Formula	Symmetry	System	Functional	Remark	Result
[GeF(OH)4]⁻ anion in water	-	TBP geometry, singlet	B3LYP-D4/C-PCM with no outer waters	-	germanium–fluorine bond length 1.864 angstrom; min. bond length (Ge-OH) 1.814 angstrom; max. germanium–hydroxide bond length r(Ge–OH) 1.887 angstrom
gas-phase electron-impact dissociative ionization Sn(allyl) + e⁻ → allyl⁺ + Sn + 2e⁻	-	-	ωB97M-V//ωB97X-D3(BJ)	not checked against measurements; an atom's spin-orbit lowering may be too small	thermochemical threshold at 0 K 10.01 eV
amorphous Ga-Zn-O with Ga:Zn = 1:5	-	O atom (bonded to 4 Zn; 3.08 Å from the defect) at interstitial H (charge +1; as a hydroxyl; nearest metals Zn at 2.4 Å, Zn at 2.5 Å, Zn at 2.5 Å, Zn at 2.6 Å and Zn at 2.6 Å)	HSE06 on r2SCAN geometries	such values missed their lab check; a learned potential made the glass	¹⁷O QCC (C_Q) 1.97 MHz
the gas-phase dissociative electron attachment e⁻ + GeBrI → GeBr + I⁻	-	-	PBE0-D3(BJ)//ωB97X-D3(BJ)	not checked against measurements	thermochemical threshold at 0 K -0.17 eV
clean W(110) surface versus an a-Al2O3 surface with 7.2 OH groups per nm²	-	initial uptake of tetrakis(dimethylamido)hafnium after the inhibitor acetic acid (100 Pa; a layer with a one-molecule gap in each cell wherever it stays), P_prec = 10 Pa	transition-state theory on r2SCAN+rVV10 (no better than guessing on published processes)	this method missed its lab check on sticking probabilities; first steps on ideal surfaces, not a film's selectivity; one patch of a glass that a learned potential made; the slab has a lower form; this approach missed its lab check on selectivity; uptake on Al2O3 may be too low; uptake on W(110) is rough	log10 of the uptake rate ratio of W(110) to Al2O3 at 150 °C -9.9; log10 of the uptake rate ratio of W(110) to Al2O3 at 250 °C -8.0
YSi	Cmcm	0.2 at% Si above stoichiometry	PBEsol + dilute-defect thermodynamics	the same calculation in r2SCAN missed its lab check on diffusion in compounds	E_a^eff (Y_i, b axis, 300 °C), formation + migration 9.04 eV
WZ AlN(0001) between B-terminated TiB2(0001) plates with no voltage across them	-	t_FE = 8 cation layers, TiB2 (AlB2 type) strained to match the FE, single domain, abrupt metal/FE interfaces	PBEsol in Quantum ESPRESSO on r2SCAN+rVV10 geometries	the same calculation in HSE06 missed its lab check	electron Schottky barrier height with polarization pointing away from the interface 1.61 eV; Φ_n (P pointing toward the interface) 2.80 eV; hole barrier height for polarization directed away from the interface 2.62 eV; hole Schottky barrier height with polarization pointing toward the interface 1.43 eV
amorphous In-Zn-O with In:Zn = 1:1	-	Zn atom (bonded to 4 O at 1.93 to 2.15 Å), melt-quench model no. 4, without defects	r2SCAN with semicore states	such values missed their lab check; a learned potential made the glass	zinc-67 quadrupolar coupling C_Q 14.8 MHz
a-InGaZnO (In:Ga:Zn = 1:3:2)	-	O atom (of a hydroxyl; neighbours Zn at 2.04 Å (which has 4 O), In at 2.13 Å (5 O), Zn at 2.36 Å (5 O); H at 0.971 Å; 0.97 Å from the defect) at interstitial H (charge +1; as a hydroxyl; nearest metals Zn at 2.4 Å, Zn at 2.5 Å, In at 2.6 Å, Zn at 2.7 Å and Zn at 3.0 Å)	r2SCAN	not checked against measurements; a learned potential made the glass; without the cell's charged background, about 0.2 eV higher per unit of positive charge; with the core hole its sign may differ	initial-state contribution to the O 1s binding energy shift from the average over O atoms in the defect-free film 0.81 eV; O 1s BE shift (initial state only, same atom, defective minus pristine) 1.07 eV
reaction Ru(dmbd)(CO)3* → Ru(dmbd)(CO)2* + CO* on Ru(0001) precovered with 0.6 dmbd per nm²	-	1.59 nm² cell, dmbd: 2,3-dimethylbutadiene	r2SCAN+rVV10//rev-vdW-DF2	the same calculation in rev-vdW-DF2 missed its lab check on clean surfaces' barriers; a ligand is bound by another atom than usual	E_TS − E_IS, with the adsorbed reactant as initial state 0.11 eV
gaseous WOCl2	-	name: dichlorooxotungsten	ωB97X-D3(BJ)	a ground state's spin is unsure	ω_harm (mode 1 of 6, numbered by increasing wavenumber) 102 cm-1; ω_harm (mode 2 of 6, numbered by increasing wavenumber) 106 cm-1; ω_harm (mode 3 of 6, numbered by increasing wavenumber) 190 cm-1; ω_harm (mode 4 of 6, numbered by increasing wavenumber) 403 cm-1; ω_harm (mode 5 of 6, numbered by increasing wavenumber) 420 cm-1; ω_harm (mode 6 of 6, numbered by increasing wavenumber) 1085 cm-1
wurtzite AlN doped with Zr (6.25% of cation sites), charge-compensated by cation vacancies (2.08% of cation sites)	-	(0001) film, ε_xx = ε_yy = -1%, single SQS cell (Al44Zr3N48)	r2SCAN+rVV10	-	ρ 3.514 g/cc; effective polar phonon frequency normal to the c axis 666 cm-1; effective polar phonon frequency (∥ c) 523 cm-1
AlV2C	P63/mmc	Co(C) defect	r2SCAN	not checked against measurements	Co impurity formation energy, referenced to bulk Co and diamond 4.76 eV
otherwise unpassivated Ge(001)-(2×1)	-	reaction BH* → B* + H* (decomposition of an adsorbed fragment; the group's H moves to a surface Ge atom that is bonded to its site) bridging neighbouring atoms of two dimers in one row (Ge and Ge), surface supercell of 2.56 nm²	HSE06-D3(BJ)//r2SCAN+rVV10	r2SCAN+rVV10 missed its lab check on barriers; a higher saddle may lie on the way; other bonds change too; the surface rearranged as it relaxed	energy barrier 2.07 eV; energy barrier of the reverse step 1.14 eV
ZrN	Fm-3m	Si(i) defect	RPBE on r2SCAN geometries	not checked against measurements; it pushes an atom of N off its site	E_sol(Si) vs. bulk Si 6.73 eV
gaseous As(vinyl)Cl2	-	-	PBE0-D3(BJ)	-	dipole moment μ 2.95 D; HOMO energy, E_HOMO -7.89 eV; computed HOMO/LUMO gap, ΔE_H-L 6.22 eV; E_ZPVE 118.0 kJ/mol; S°_298 358 J/(mol K); calculated harmonic wavenumber of the strongest IR absorption band 384 cm-1
a-InGaZnO (In:Ga:Zn = 1:4:1)	-	O atom (bonded to 2 Ga and 1 Zn; 3.63 Å from the defect) at an O vacancy holding two H (charge +2; as one H on metal and a hydroxyl; the missing O was bonded to 1 In and 2 Ga; nearest metals Ga at 1.6 Å, Ga at 2.0 Å, In at 2.6 Å, Ga at 3.2 Å and Ga at 3.3 Å)	HSE06 on r2SCAN geometries	such values missed their lab check; a learned potential made the glass	¹⁷O QCC (C_Q) 5.45 MHz
loss of one H atom from adsorbed CH3CH to the Ir(211) surface, leaving CH3C* and H*	-	-	rev-vdW-DF2	this method missed its lab check	E_TS − E_IS, with the adsorbed reactant as initial state 0.35 eV
GaNi2Y2	Immm	relaxed using the r2SCAN functional, a the shortest axis and c the longest	PBEsol + Boltzmann transport with a constant relaxation time	the same calculation in r2SCAN missed its lab check on Hall coefficients for a constant mean free path; a component's sign depends on the scattering that is assumed; so anisotropic that a polycrystal's value can lie far from the mean	ordinary Hall effect (OHE) coefficient in a weak a-axis magnetic field at 295 K (negative for electrons) 0.344 ×10⁻¹⁰ m³/C; ordinary Hall coefficient for B ∥ b and ω_cτ ≪ 1 at 295 K (R_H < 0 for electrons) 4.07 ×10⁻¹⁰ m³/C; low-field ordinary Hall coefficient R_H at 295 K for B ∥ c 3.33 ×10⁻¹⁰ m³/C; ordinary R_H at 295 K (low-field limit, directional average, negative if electron-like) 2.58 ×10⁻¹⁰ m³/C
(101)-oriented α-cristobalite SiO2 with a single-silanol surface concentration of 4.9 × 10¹⁴ cm⁻²	-	adsorbed product of the step OH* + aniline → NHPh* + H2O, at a coverage of 0.61/nm²	r2SCAN on r2SCAN+rVV10 geometries	the product may have lower forms	vacuum level (VL) shift due to the adsorbate, referenced to the adsorbate-free surface -0.27 eV
amorphous In-Ga oxide (In:Ga = 3:1)	-	Ga atom (bonded to 6 O; to 5 O without the defect; 2.59 Å from the defect) at an O vacancy holding two H (charge +2; as one H on metal and a hydroxyl; the missing O was bonded to 3 In; nearest metals In at 1.8 Å, In at 2.2 Å, In at 2.3 Å, In at 3.7 Å and In at 3.7 Å)	HSE06 on r2SCAN geometries	such values missed their lab check; a learned potential made the glass	⁷¹Ga C_Q 17.7 MHz
gas-phase ligand-exchange intermediate (reactants RhCl3 + Al(CH3)3, products Rh(CH3)Cl2 + Al(CH3)2Cl)	-	singlet spin state, has both the bonds the reaction breaks and those it forms, lies off the path	PW6B95-D3(BJ)//ωB97X-D3(BJ)	not checked against measurements; a ground state's spin is unsure	ΔH_298 with respect to the isolated reactants -190.2 kJ/mol
stepped (0001) surface of 4H-SiC (bilayer step height), all other surface sites capped by H	-	reaction SiCl4(g) → SiCl3* + Cl* (dissociative adsorption; SiCl3 goes to the Si atom and Cl to the C atom) at an atom of a step's edge and a top atom bonded to it (bare C and bare Si), surface supercell of 2.62 nm²	ωB97M-V//r2SCAN+rVV10	not checked against measurements	adsorption energy before reaction, E(adsorbed) − E(separated) -0.65 eV; reaction energy relative to the separated reactants -1.01 eV
the aqueous cleavage of the Si-N bond of Si(NHSiH3)2(NH2)-NH2 (a cluster model of silicon nitride) by water	-	3 further explicit waters, in pure water, associative path	ωB97M-V/SMD//B3LYP-D4	this method missed its lab check; the change with temperature is unreliable; ωB97M-V's Si-N barriers are far below those from measured etch rates	ΔG‡ at 80 °C (maximum rise in G from the reactants or any prior minimum) 91.2 kJ/mol; log10 of the Eyring rate constant per bond (s⁻¹) in pure water at 80 °C -0.6; ΔG‡ at 160 °C (maximum rise in G from the reactants or any prior minimum) 105.0 kJ/mol; log10 of the Eyring rate constant per bond (s⁻¹) in pure water at 160 °C 0.3